Computed values

Calculations on an O vacancy with added NH near the interface of amorphous HfO₂ on amorphous In₂O₃ (depth in a-In₂O₃ = 1.3 Å, relative to interface 1) with TASK (remark: one site in one model; the glass itself may hold the carrier; the passivant doesn't stay bonded at the defect; the defect moves or rebonds away from this site; an unsure charge correction; its depth differs with its charge; the same calculation in HSE06 missed its lab check) yield a +5/0 CTL referenced to the VBM of amorphous In₂O₃ of 1.31 eV.